CsCl-type CoSi [Pm-3m], +6.75% shear strain between [001] and [110] by PET-OMat-S (machine-learned potential) → lowest zone-center optical phonon frequency (negative if imaginary) 194.6 cm-1
SiBr4 [I-42m, tetragonal], pressure: 4 GPa by DFT (LDA) → lowest zone-center optical phonon frequency (negative if imaginary) 74.80 cm-1
ZrNbMoPd [F-43m, cubic] by MACE-MPA-0 (machine-learned potential) → lowest zone-center optical phonon frequency (negative if imaginary) 132.1 cm-1
Si3Te4 [R-3m] by rVV10 → lowest zone-center optical phonon frequency (negative if imaginary) 23.62 cm-1
Ag2ZnBr4 [I-4, tetragonal] by DFT (PBEsol) → lowest zone-center optical phonon frequency (negative if imaginary) 24.86 cm-1, mean electronic dielectric constant ε_∞ 4.267, directionally averaged long-wavelength refractive index 2.066, Δn (n_e − n_o) -0.031
3R-CuGaO2 by PET-OMat-S+D3(BJ) (machine-learned potential) → lowest zone-center optical phonon frequency (negative if imaginary) 124.0 cm-1
Hf3ON [R3m, rhombohedral] by MACE-MPA-0 (machine-learned potential) → lowest zone-center optical phonon frequency (negative if imaginary) 63.89 cm-1
KNa2Au3SbAs [R3m, rhombohedral] by hybrid DFT (HSE06) → lowest zone-center optical phonon frequency (negative if imaginary) 33.97 cm-1
Na2ScO6Br [R-3], on the lattice of Na2ScO6I by MACE-MPA-0 (machine-learned potential) → lowest zone-center optical phonon frequency (negative if imaginary) 35.20 cm-1
Ta2WTi [Fm-3m], on the lattice of Ta2WCu by vdW-DF-cx → lowest zone-center optical phonon frequency (negative if imaginary) 142.8 cm-1
Sc3Zr2TiCo6 [Cmmm, orthorhombic], -2.4% (001) biaxial strain by DFT (r2SCAN) (remark: doubtful) → lowest zone-center optical phonon frequency (negative if imaginary) 120.6 cm-1
AuInSn2 [P4mm, tetragonal] by hybrid DFT (HSE06) → lowest zone-center optical phonon frequency (negative if imaginary) 12.80 cm-1